First-principles data

1. reaction Ru(CH2CHCHCH2)(PhEt)* → Ru(cyclo[C(CHCH3)CHCHCHCHCH])(CH2CHCHCH2)* + H* on Ru(0001), PhEt: ethylbenzene: harmonic transition-state theory on optB88-vdW//rev-vdW-DF2 (remark: the same calculation in rev-vdW-DF2 missed its lab check on barriers; the barrier may be far too high, as the path may not begin at the reactant's lowest pose) log10 of the reaction probability per collision from the gas (300 °C) 0.0
2. reaction Si2H6* → 2 SiH3* on Rh(211) precovered with 1.7 hfac per nm², 1.78 nm² cell, hfac: hexafluoroacetylacetonate: harmonic transition-state theory on r2SCAN+rVV10//rev-vdW-DF2 (remark: the same calculation in rev-vdW-DF2 missed its lab check on clean surfaces' barriers; the layer has a lower arrangement that the search missed; the layer rearranges into a higher form than its reference, and a lower one may exist; the search may have missed a lower arrangement of the layer; the path may rise further; only an estimate, as no saddle converged; the slab's lower magnetic state isn't used) log10 of the reaction probability per collision from the gas (300 °C, if the layer doesn't block it) -0.8
3. the reaction Co(Me-amd)2* → Co(CH3NC(CH3)NCH2)(Me-amd)* + H* on Co/Si-terminated CoSi(100) precovered with 5.1 CH3 per nm², 1.56 nm² cell, Me-amd: N,N'-dimethylacetamidinate: harmonic transition-state theory on RPBE//rev-vdW-DF2 (remark: may be too fast, as any rise to the separated fragments isn't counted) log10 of the reaction probability per collision from the gas (300 °C, if the layer doesn't block it) -27.8
4. the reaction Al(CH3)2Cl* → Al(CH3)2* + Cl* on Al/Ni-terminated NiAl(110) precovered with 7.5 Cl per nm², 0.94 nm² cell: harmonic transition-state theory on r2SCAN+rVV10//rev-vdW-DF2 (remark: the same calculation in rev-vdW-DF2 missed its lab check on clean surfaces' barriers; no saddle was found on the path; may be too fast, as any rise to the separated fragments isn't counted) log10 of the reaction probability per collision from the gas (300 °C, if the layer doesn't block it) -10.8
5. decomposition of adsorbed Ti(CH$_3$)Cl$_3$ to adsorbed Ti(CH$_3$)Cl$_2$ and adsorbed Cl on silicon-terminated C54 TiSi$_2$(111) with 5.9 preadsorbed iodine atoms per square nanometer, slab area 1.36 × 10⁻¹⁴ cm² per cell: harmonic transition-state theory on rev-vdW-DF2 (remark: this method missed its lab check on clean surfaces' barriers; the layer has a lower arrangement that the search missed; any barrier to entering the layer is left out; may be too fast, as any rise to the separated fragments isn't counted) log10 of the reaction probability per collision from the gas (300 °C, if the layer doesn't block it) -4.5
6. reaction Ni(iPr-dad)2* → Ni(CH3CH(CH3)NCHCHNC(CH3)CH3)(iPr-dad)* + H* on Ni/Si-terminated NiSi(111) precovered with 2.6 H per nm², 1.54 nm² cell, iPr-dad: 1,4-diisopropyl-1,4-diazabutadiene: harmonic transition-state theory on rev-vdW-DF2 (remark: this method missed its lab check on clean surfaces' barriers; any barrier to entering the layer is left out; may be too fast, as any rise to the separated fragments isn't counted) log10 of the reaction probability per collision from the gas (300 °C, if the layer doesn't block it) 0.0
7. NH$_3$* → NH$_2$* + H* on Ir(111) precovered with 2.9 PF$_3$/nm², slab area 1.03 × 10⁻¹⁴ cm² per cell: harmonic transition-state theory on RPBE//rev-vdW-DF2 (remark: any barrier to entering the layer is left out) log10 of the reaction probability per collision from the gas (300 °C, if the layer doesn't block it) -8.2
8. dissociation of adsorbed MoO$_2$Cl$_2$ into MoOCl$_2$* and O* on Si-terminated Mo$_3$Si(110) bearing 3.7 N(CH$_3$)$_2$ per nm², slab area 1.35 × 10⁻¹⁴ cm² per cell: harmonic transition-state theory on RPBE//rev-vdW-DF2 (remark: the layer rearranges into a higher form than its reference, and a lower one may exist; the search may have missed a lower arrangement of the layer; may be too fast, as any rise to the separated fragments isn't counted) log10 of the reaction probability per collision from the gas (300 °C, if the layer doesn't block it) -15.0
9. reaction Mo(PhMe)2* → Mo(cyclo[C(CH2)CHCHCHCHCH])(PhMe)* + H* on Mo(110) precovered with 9.1 O per nm², slab area 1.75 × 10⁻¹⁴ cm² per cell: harmonic transition-state theory on RPBE//rev-vdW-DF2 (remark: the barrier may be too high, as the path starts above the reactants' lowest state; the layer rearranges into a higher form than its reference, and a lower one may exist; any barrier to entering the layer is left out) log10 of the reaction probability per collision from the gas (300 °C, if the layer doesn't block it) -22.1
10. Cl loss from Al(CH$_3$)$_2$Cl* to give Al(CH$_3$)$_2$* and Cl* on the Al-terminated (100) facet of RuAl already carrying 16.7 O adatoms per nm², slab area 1.07 × 10⁻¹⁴ cm² per cell: harmonic transition-state theory on r2SCAN+rVV10//rev-vdW-DF2 (remark: the same calculation in rev-vdW-DF2 missed its lab check on clean surfaces' barriers; the layer has a lower arrangement that the search missed; the surface itself rearranges; counts from the reactant's rearranged layer; any barrier to entering the layer is left out; may be too fast, as any rise to the separated fragments isn't counted) log10 of the reaction probability per collision from the gas (300 °C, if the layer doesn't block it) 0.0
11. MoO$_2$Br$_2$* dissociation to MoO$_2$Br* + Br* on the (112) face of Si-terminated tetragonal MoSi$_2$ carrying 4.0 N(CH$_3$)$_2$ per nm², slab area 1.24 × 10⁻¹⁴ cm² per cell: harmonic transition-state theory on optB88-vdW//rev-vdW-DF2 (remark: the same calculation in rev-vdW-DF2 missed its lab check on clean surfaces' barriers; the saddle has no imaginary mode on a rigid slab; the surface itself rearranges; any barrier to entering the layer is left out; may be too fast, as any rise to the separated fragments isn't counted) log10 of the reaction probability per collision from the gas (300 °C, if the layer doesn't block it) 0.0
12. the reaction Al(CH3)2Cl* → Al(CH3)2* + Cl* on Al/Co-terminated CoAl(110) precovered with 14.3 Al per nm², 0.91 nm² cell: harmonic transition-state theory on RPBE//rev-vdW-DF2 (remark: further bonds break past the saddle) log10 of the reaction probability per collision from the gas (300 °C) 0.0
13. O transfer to the surface (WO$_2$Cl$_2$* → WOCl$_2$* + O*) on the Si-terminated (112) slab of tetragonal WSi$_2$ with a preadsorbed H layer of 7.2 atoms nm⁻², slab area 1.24 × 10⁻¹⁴ cm² per cell: harmonic transition-state theory on RPBE//rev-vdW-DF2 (remark: may be too fast, as any rise to the separated fragments isn't counted) log10 of the reaction probability per collision from the gas (300 °C, if the layer doesn't block it) -6.2
14. the reaction Nb(CH3)3Cl2* → Nb(CH3)2Cl2* + CH3* on Si-terminated NbSi2(10-12) precovered with 7.8 Cl per nm², 1.53 nm² cell: harmonic transition-state theory on RPBE//rev-vdW-DF2 (remark: the layer has a lower arrangement that the search missed; the surface itself rearranges; any barrier to entering the layer is left out; DFT didn't follow the whole path; may be too fast, as any rise to the separated fragments isn't counted) log10 of the reaction probability per collision from the gas (300 °C, if the layer doesn't block it) -19.8
15. the reaction AlH(CH3)2* → AlH(CH3)* + CH3* on Al/Ir-terminated IrAl(110) precovered with 9.8 F per nm², 1.02 nm² cell: harmonic transition-state theory on rev-vdW-DF2 (remark: this method missed its lab check on clean surfaces' barriers; the layer has a lower arrangement that the search missed; the saddle has no imaginary mode on a rigid slab; the surface itself rearranges; the layer rearranges into a higher form than its reference, and a lower one may exist; the search may have missed a lower arrangement of the layer; may include a further rebuilding of the surface) log10 of the reaction probability per collision from the gas (300 °C, if the layer doesn't block it) 0.0
16. surface reaction SiHCl$_3$* → SiCl$_3$* + H* on the (110) face of CsCl-type RuSi with mixed Ru–Si termination and 3.1 preadsorbed PF$_3$ per nm², slab area 0.97 × 10⁻¹⁴ cm² per cell: harmonic transition-state theory on RPBE//rev-vdW-DF2 (remark: may be too fast, as any rise to the separated fragments isn't counted) log10 of the reaction probability per collision from the gas (300 °C, if the layer doesn't block it) -17.6
17. reaction SiHCl$_3$* → SiCl$_3$* + H* on Si-terminated CoSi$_2$(111) precovered with 4.0 (Cp) per nm², slab area 1.49 × 10⁻¹⁴ cm² per cell: harmonic transition-state theory on RPBE//rev-vdW-DF2 (remark: the layer has a lower arrangement that the search missed; the barrier may be too low, as DFT didn't follow the whole path; may be too fast, as any rise to the separated fragments isn't counted) log10 of the reaction probability per collision from the gas (300 °C, if the layer doesn't block it) -23.9
18. formation of RhCl2* and Cl* from RhCl3* on the Al/Rh-terminated RhAl(110) slab with H preadsorbed at an areal density of 11.9 nm⁻², lateral cell area: 1.01 nm²: harmonic transition-state theory on r2SCAN+rVV10//rev-vdW-DF2 (remark: the same calculation in rev-vdW-DF2 missed its lab check on clean surfaces' barriers; any barrier to entering the layer is left out; may be too fast, as any rise to the separated fragments isn't counted) log10 of the reaction probability per collision from the gas (300 °C, if the layer doesn't block it) 0.0
19. dissociation of adsorbed Ni(CH$_2$CHCH$_2$)$_2$ into Ni(CH$_2$CHCH$_2$)(CH$_2$CCH$_2$)* and H* on Ni-terminated δ-Ni$_2$Si(100) (lattice parameters b < a < c) bearing 13.4 Si atoms per nm², slab area 1.05 × 10⁻¹⁴ cm² per cell: harmonic transition-state theory on optB88-vdW//rev-vdW-DF2 (remark: the same calculation in rev-vdW-DF2 missed its lab check on clean surfaces' barriers; the barrier may be far too high, as the path may not begin at the reactant's lowest pose; the surface itself rearranges; DFT didn't follow the whole path; may be too fast, as any rise to the separated fragments isn't counted) log10 of the reaction probability per collision from the gas (300 °C) 0.0
20. reaction Pt(CH3)3(Cp)* → Pt(cyclo[CCHCHCHCH])(CH3)3* + H* on Si-terminated PtSi(011) (axes b < a < c) precovered with 17.7 Pt per nm², slab area 1.58 × 10⁻¹⁴ cm² per cell: harmonic transition-state theory on optB88-vdW//rev-vdW-DF2 (remark: the same calculation in rev-vdW-DF2 missed its lab check on clean surfaces' barriers; the surface itself rearranges; may be too fast, as any rise to the separated fragments isn't counted) log10 of the reaction probability per collision from the gas (300 °C) 0.0